DFT results

orthorhombic Rb2ErCl5 in Pnma, No. 62 by r2SCAN+rVV10 => shear modulus 10 GPa, Young's modulus 27 GPa
cubic Ta6MoFe in Pm-3, No. 200 by DFT-r2SCAN => bulk modulus 204 GPa
orthorhombic AgIn2I3(010) in Pnma, No. 62 by r2SCAN+rVV10 => surface energy 0.2 J/m²
monoclinic BaRhBi(010) in C2/m, No. 12, slab: large by the study of adsorption in BEEF-vdW (on RPBE's structures) => spread of the adsorption energy of C over BEEF-vdW's ensemble 0.36 eV
GdRuIn5 in P4/mmm, (112) surface by r2SCAN+rVV10 => surface energy 1.2 J/m²
monoclinic BaWN3 in P21/c, No. 14 by DFT-HSE06 => net moment 0.0 μB per atom
cubic Gd3Ni6Ga2(110) in Im-3m, No. 229 by DFT-r2SCAN => adsorption energy of H by r2SCAN -1.011 eV, adsorption energy of CO by r2SCAN -2.48 eV, adsorption energy of H less that of CO by r2SCAN 1.47 eV
MgTeO4 in P21/c by r2SCAN, averaged at 300 K, over all directions => mean hole mass 1.97 mₑ
monoclinic TiTa6W5 in P2/m, No. 10 by DFT-r2SCAN => energy of formation -0.1 eV per atom
triclinic CoZr7O16 in P1, No. 1 by DFT-r2SCAN => largest atomic moment 3.03 μB, magnetisation 0.00 T, lead of parallel spins over the best other order -3 meV per magnetic atom
monoclinic Ca2Fe7O11 in C2/m, No. 12 by r2SCAN+U+rVV10 => net moment 0.0 μB per atom
rhombohedral KSbTe2 in R-3m, No. 166, neutral Vac_Sb by r2SCAN+rVV10 => change of the net moment by a vacancy 0.00 μB
orthorhombic Zn2GaO2N in Cmc21, No. 36 by r2SCAN+rVV10 => bulk modulus 168 GPa
monoclinic BaSr7Mn4Ge8O4S24 in Cm, No. 8 by DFT-r2SCAN => net moment 0.0 μB per atom
SnGe in F-43m, (100) surface by RPBE => surface energy 0.6 J/m²
Y2Pd3Ga4 in Pbcn by DFT-r2SCAN => volume 18 Å³ per atom
orthorhombic Mg3Rh3Ga in Cmmm, No. 65 by DFT-r2SCAN => shear modulus 57 GPa, Young's modulus 144 GPa
tetragonal Sr15Ge16IrO48 in I-42m, No. 121 by DFT-r2SCAN => volume 11 Å³ per atom
tetragonal TiCdAl2 in P4/mmm, No. 123 by DFT-r2SCAN => bulk modulus 106 GPa
CaYPt4Si4 in P4mm by DFT-r2SCAN => energy of formation -1.1 eV per atom
La4Sb3S in P2/c by DFT-r2SCAN => shear modulus 35 GPa, Young's modulus 87 GPa
triclinic Sn7Ge16MoO48 in P1, No. 1 by DFT-r2SCAN => energy of formation -1.8 eV per atom
monoclinic Ca5MnO6 in C2/m, No. 12 by r2SCAN+U => energy of formation -3.1 eV per atom
cubic CaY2O4 in Fd-3m, No. 227 by DFT-r2SCAN (remark: without LO-TO splitting) => top optical phonon 561 cm⁻¹